Compound & Symmetry & Functional & Result \\
\hline
As₃O₁₆PSc₂V₂ & #8 & r2SCAN & density 4.077 g/cm³; mean distance to the nearest neighbour 1.708 Å; lattice constant a 15.23 Å; lattice constant b 5.460 Å; lattice constant c 8.079 Å; β of the conventional cell 121.5 ° \\
Ag₂S₂SiTe₂Zn & #42 & HSE06 & density 5.131 g/cm³; mean distance to the nearest neighbour 2.386 Å; lattice constant a 7.871 Å; lattice constant b 8.365 Å; lattice constant c 12.36 Å; mean distance from Ag to its 4 nearest neighbours 2.676 Å \\
Al₃Ga₂La₃O₁₄Sn & #150 & HSE06 & density 5.491 g/cm³; mean distance to the nearest neighbour 1.881 Å; lattice constant a 8.202 Å; lattice constant c 5.086 Å; mean distance from Ga to its 4 nearest neighbours 1.833 Å; mean distance from Al to its 4 nearest neighbours 1.780 Å \\
MoSSe & #58 & HSE06+D3 & density 6.063 g/cm³; mean distance to the nearest neighbour 2.419 Å; lattice constant a 5.524 Å; lattice constant c 3.198 Å; mean distance from Mo to its 6 nearest neighbours 2.443 Å \\
Co₂MnNi₄Pt & #42 & r2SCAN & density 10.71 g/cm³; mean distance to the nearest neighbour 2.511 Å; lattice constant a 5.078 Å; lattice constant b 8.287 Å; lattice constant c 8.886 Å; mean distance from Ni to its 12 nearest neighbours 2.544 Å \\
Na₄O₄Pt & #87 & r2SCAN & density 4.968 g/cm³; mean distance to the nearest neighbour 2.088 Å; lattice constant a 7.095 Å; lattice constant c 4.661 Å; mean distance from Na to its 4 nearest neighbours 2.327 Å \\
Nb2MoS5Se & Cm & r2SCAN+D3(BJ) & density 5.010 g/cm³; mean distance to the nearest neighbour 2.439 Å; lattice constant a 5.733 Å; lattice constant b 9.901 Å; lattice constant c 6.374 Å; β of the conventional cell 107.3 ° \\
CdPb₄S₂Te₃ & #44 & HSE06 & density 7.633 g/cm³; mean distance to the nearest neighbour 2.996 Å; lattice constant a 4.369 Å; lattice constant b 6.239 Å; lattice constant c 22.16 Å; mean distance from Te to its 6 nearest neighbours 3.184 Å \\
F₄OPu₄S₃ & #121 & PBEsol & density 8.812 g/cm³; mean distance to the nearest neighbour 2.503 Å; lattice constant a 6.084 Å; lattice constant c 11.86 Å; mean distance from O to its 4 nearest neighbours 2.396 Å; mean distance from S to its 4 nearest neighbours 2.654 Å \\
S₈Sb₄Si & #216 & HSE06 & density 3.828 g/cm³; mean distance to the nearest neighbour 2.407 Å; lattice constant a 11.02 Å; mean distance from S to its nearest neighbour 2.355 Å \\
Ir10NiPd & I4/mmm & r2SCAN & density 20.52 g/cm³; mean distance to the nearest neighbour 2.696 Å; lattice constant a 3.844 Å; lattice constant c 22.86 Å; mean distance from Ni to its 12 nearest neighbours 2.703 Å; mean distance from Pd to its 12 nearest neighbours 2.703 Å \\
Cu₂TaV₃ & #38 & r2SCAN & density 9.405 g/cm³; mean distance to the nearest neighbour 2.573 Å; lattice constant a 3.286 Å; lattice constant b 3.959 Å; lattice constant c 12.51 Å; mean distance from V to its 14 nearest neighbours 2.784 Å \\
ordered Pd₃Te₀.₂₅Se₀.₂₅S₀.₅ & #44 & PBEsol & density 10.17 g/cm³; mean distance to the nearest neighbour 2.357 Å; lattice constant a 7.736 Å; lattice constant b 11.78 Å; lattice constant c 5.548 Å; mean distance from Se to its 6 nearest neighbours 2.410 Å \\
LaLu₃O₆ & #8 & HSE06 & density 9.087 g/cm³; mean distance to the nearest neighbour 2.211 Å; lattice constant a 13.30 Å; lattice constant b 3.504 Å; lattice constant c 6.651 Å; β of the conventional cell 116.4 ° \\
ordered Cu₂Mo₀.₅W₁.₅O₇ & #1 & r2SCAN & density 6.968 g/cm³; mean distance to the nearest neighbour 1.823 Å; lattice constant a 6.044 Å; lattice constant b 7.130 Å; lattice constant c 7.214 Å; mean distance from Mo to its 4 nearest neighbours 1.871 Å \\
Ge₄NbTi₂Zr₃ & #38 & r2SCAN & density 6.985 g/cm³; mean distance to the nearest neighbour 2.645 Å; lattice constant a 3.729 Å; lattice constant b 9.832 Å; lattice constant c 9.763 Å; mean distance from Zr to its 6 nearest neighbours 2.786 Å \\
HfPdS₆Zr & #1 & PBEsol & density 5.209 g/cm³; mean distance to the nearest neighbour 2.318 Å; lattice constant a 3.416 Å; lattice constant b 5.818 Å; lattice constant c 9.827 Å; mean distance from Zr to its 7 nearest neighbours 2.612 Å \\
Ga₂NbW₅ & #115 & r2SCAN & density 15.32 g/cm³; mean distance to the nearest neighbour 2.569 Å; lattice constant a 5.010 Å; lattice constant c 4.974 Å; mean distance from W to its 14 nearest neighbours 2.904 Å; mean distance from Nb to its 14 nearest neighbours 2.907 Å \\
Hg2SeS & Cm & PBEsol & density 7.857 g/cm³; mean distance to the nearest neighbour 2.574 Å; lattice constant a 15.68 Å; lattice constant b 4.247 Å; lattice constant c 7.354 Å; β of the conventional cell 117.9 ° \\
Na3LiPo4Se4S4 & C222 & PBEsol & density 5.745 g/cm³; mean distance to the nearest neighbour 2.811 Å; lattice constant a 8.272 Å; lattice constant b 11.48 Å; lattice constant c 8.255 Å; mean distance from Na to its 6 nearest neighbours 2.961 Å \\
Nb₂Se₄Ta₃ & #8 & r2SCAN & density 10.33 g/cm³; mean distance to the nearest neighbour 2.638 Å; lattice constant a 13.98 Å; lattice constant b 3.418 Å; lattice constant c 9.865 Å; β of the conventional cell 134.6 ° \\
ordered Mg₀.₂₅Zn₀.₅Cd₀.₂₅O & #47 & PBEsol & density 6.528 g/cm³; mean distance to the nearest neighbour 2.131 Å; lattice constant a 3.073 Å; lattice constant b 4.391 Å; lattice constant c 6.248 Å; mean distance from Cd to its 6 nearest neighbours 2.276 Å \\
ordered K₀.₅Na₀.₅H & #123 & PBEsol & density 1.468 g/cm³; mean distance to the nearest neighbour 2.624 Å; mean distance from K to its 6 nearest neighbours 2.627 Å; mean distance from Na to its 6 nearest neighbours 2.627 Å \\
ordered Cd₀.₇₅Mg₀.₁₂₅Zn₀.₁₂₅S & #6 & PBEsol & density 4.452 g/cm³; mean distance to the nearest neighbour 2.461 Å; lattice constant a 7.046 Å; lattice constant b 4.062 Å; lattice constant c 13.50 Å; β of the conventional cell 99.98 ° \\
ordered Ti₃Mo₀.₅W₁.₅Rh & #107 & r2SCAN & density 10.20 g/cm³; mean distance to the nearest neighbour 2.711 Å; lattice constant a 4.421 Å; lattice constant c 18.99 Å; mean distance from Mo to its 8 nearest neighbours 2.716 Å; mean distance from W to its 8 nearest neighbours 2.724 Å \\
W3P2N & P-62c & r2SCAN & density 13.16 g/cm³; mean distance to the nearest neighbour 2.371 Å; lattice constant a 5.425 Å; lattice constant c 6.214 Å; mean distance from N to its 6 nearest neighbours 2.357 Å; mean distance from P to its 6 nearest neighbours 2.399 Å \\
Al₂Lu₅Ru₄Sc & #139 & r2SCAN & density 9.946 g/cm³; mean distance to the nearest neighbour 2.874 Å; lattice constant a 4.752 Å; lattice constant c 20.38 Å; mean distance from Sc to its 13 nearest neighbours 3.040 Å; mean distance from Lu to its 13 nearest neighbours 3.080 Å \\
BHfIr₆Zr & #216 & r2SCAN & density 18.14 g/cm³; mean distance to the nearest neighbour 2.252 Å; lattice constant a 8.067 Å; mean distance from Zr to its 12 nearest neighbours 2.853 Å; mean distance from Hf to its 12 nearest neighbours 2.853 Å \\
Ag₃CuHf₄Mg₄Zn₄ & #215 & r2SCAN & density 8.694 g/cm³; mean distance to the nearest neighbour 2.791 Å; lattice constant a 6.533 Å; mean distance from Cu to its 8 nearest neighbours 2.774 Å; mean distance from Ag to its 8 nearest neighbours 2.848 Å \\
ordered SrZn₀.₇₅Hg₀.₂₅O₂ & #166 & HSE06 & density 4.664 g/cm³; mean distance to the nearest neighbour 1.980 Å; lattice constant a 7.680 Å; lattice constant c 18.30 Å; mean distance from Zn to its 2 nearest neighbours 1.760 Å; mean distance from Hg to its 2 nearest neighbours 1.955 Å \\
Cu₂Ir₄Rh & #71 & r2SCAN & density 17.59 g/cm³; mean distance to the nearest neighbour 2.640 Å; lattice constant a 2.702 Å; lattice constant b 3.764 Å; lattice constant c 18.54 Å; mean distance from Rh to its 12 nearest neighbours 2.678 Å \\
BaPbFeNbO6 & F-43m & HSE06 & density 7.551 g/cm³; mean distance to the nearest neighbour 2.159 Å; lattice constant a 8.033 Å; mean distance from Ba to its 12 nearest neighbours 2.840 Å; mean distance from Pb to its 12 nearest neighbours 2.840 Å \\